Simulation summary

According to HSE03, a nanosheet of SnZrS2Se2 (uniaxial strain of +1% parallel to the shortest primitive vector) has a calculated smallest direct gap of 0.983 eV.

According to DFT (PBEsol), WP2 in C2/m has a mean distance from the W site to its 8 nearest neighbours of 2.518 Å.

At the DFT (PBE) level, SnGe4SiN8 in C2/m (+2.4% biaxial strain in the (010) plane) shows a hole mass (harmonic mean over directions) of 0.779 m_e, an energy relative to the unstrained cell of 16.56 meV/atom and a mean in-plane stress, positive in tension of 10.59 GPa.

At the DFT (LDA) level, WSnS2Se2 in P2/m, no. 10 shows a density of states within about 0.2 eV of the Fermi level of 0.430 states/eV per atom.